{"formula": "bare Co(0001)", "case": "surface Co atom (bonded to 9 Co, and to 2 C and Ru of the adsorbate; level with the adsorbate-free surface's top heavy atom) beside the adsorbed product of the step Ru(dmbd)(CO)3 → Ru(dmbd)(CO)2* + CO* (dmbd = 2,3-dimethylbutadiene), coverage 1.19 per nm²", "xc": "r2SCAN on r2SCAN+rVV10 geometries", "remark": "the product may have lower forms", "ground-state q_Bader(Co) [e]": 0.13, "atoms-in-molecules (AIM) charge on Co with the core vacancy present and its charge counted [e]": 0.02, "m_spin at the Co site (ground state) [μB]": 1.64, "Co atomic spin moment (core-hole state) [μB]": 0.36}
{"formula": "(111)-oriented CoSi2 with a bare surface ending in the atomic planes Si, Co, Si", "case": "surface Co atom (bonded to 7 Si, and to C of the adsorbate; 0.4 Å below the adsorbate-free surface's top heavy atom) beside reacted acetic acid (split into C2H3O (on Co and Si) and OH (on Si)), coverage 0.91 per nm²", "xc": "r2SCAN on r2SCAN+rVV10 geometries", "remark": "other products may be lower", "ground-state q_Bader(Co) [e]": -0.82, "atoms-in-molecules (AIM) charge on Co with the core vacancy present and its charge counted [e]": -0.62}